Computed values

| crystal | case | method | remark | log₁₀ of the rate coefficient in cm³ molecule⁻¹ s⁻¹ at 100 °C in the high-pressure limit | log₁₀ of the rate coefficient in cm³ molecule⁻¹ s⁻¹ at 200 °C in the high-pressure limit | log₁₀ of the rate coefficient in cm³ molecule⁻¹ s⁻¹ at 300 °C in the high-pressure limit | log₁₀ of the rate coefficient in cm³ molecule⁻¹ s⁻¹ at 400 °C in the high-pressure limit |
|---|---|---|---|---|---|---|---|
| the gas-phase oxidative addition Ir(acac) + NH3 → IrH(acac)(NH2) | acac: acetylacetonate | transition-state theory with Eckart tunneling on PBE0-D3(BJ)//ωB97X-D3(BJ) | the same calculation in ωB97M-V missed its lab check on rates; in ωB97M-V at 300 °C it's limited by collisions, so only an upper bound; overstated, as the saddle lies below the reactants; may be far slower at low pressure | -9.3 | -9.2 | -9.2 | -9.1 |
| formation of RuH(dmbd)Cl(CO)₂ by gas-phase oxidative addition of HCl to Ru(dmbd)(CO)₂ | dmbd: 2,3-dimethylbutadiene | transition-state theory with Eckart tunneling on r2SCAN-D4//ωB97X-D3(BJ) | the same calculation in ωB97M-V missed its lab check on rates; part of the path wasn't followed, so the barrier may be higher; one step's saddle wasn't found in DFT; overstated, as the saddle lies below the reactants; may be far slower at low pressure | -9.6 | -10.2 | -10.7 | -11.1 |